1. CoNi2Si6 (space group Immm, no. 71): DFT-LDA DOS within ~0.2 eV of E_F 0.153 states/eV per atom
2. α-MnTe (space group P63/mmc, no. 194), ε_[0001] = -1.5%, uniaxial: DFT (PBE) (remark: doubtful) DOS within ~0.2 eV of E_F 0.165 states/eV per atom
3. WNbTe4 (space group P-6m2), at 4 GPa: DFT (PBE) DOS within ~0.2 eV of E_F 0.563 states/eV per atom
4. Al2Ga (space group P-3m1, no. 164), (0001) plane strained biaxially by +1.2%: BLYP DOS within ~0.2 eV of E_F 0.399 states/eV per atom, average electron speed at the Fermi level 13.35 10⁵ m/s, elastic strain energy 1.106 meV/atom, average in-plane normal stress (+ tensile, − compressive) 0.316 GPa
5. zinc-blende GaN: r2SCAN+rVV10 B_0 200 GPa; vs experiment: GaN (wurtzite, P63mc): bulk modulus 210 GPa (Brillouin scattering)
6. Al2Ga3InN6 (space group P3m1, no. 156): DFT (PBEsol) volume 11.7 Å3/atom
7. AlCuN2Rb (space group P-4m2, no. 115): MACE-MPA-0 (machine-learned potential) E_form -0.18 eV per atom
8. β-Ge3N4 (space group P63/m), +2% biaxial strain in the (0001) plane: DFT (PBE) perpendicular strain ε_⊥ along the (0001) normal -0.780 %
9. Sn2TeS (space group P4/mmm): r2SCAN meta-GGA E_form -0.24 eV per atom
10. OZn (space group P42/mnm, no. 136): PBE+D3 total energy per atom referenced to the wurtzite (B4) structure 29.71 meV/atom
11. FeNiB (space group Fmmm), +3% uniaxial strain along [001], other dimensions held: DFT (PBEsol) (remark: doubtful) elastic strain energy 9.974 meV/atom
12. HfO4Zr (space group Cmmm, no. 65), ε_[001] = +1%, uniaxial: DFT (PBE) wavenumber of the lowest-lying optical phonon at the Brillouin zone centre (negative if imaginary) 103.6 cm-1, one-third of the trace of the high-frequency dielectric tensor 4.884, direction-averaged n(0) 2.210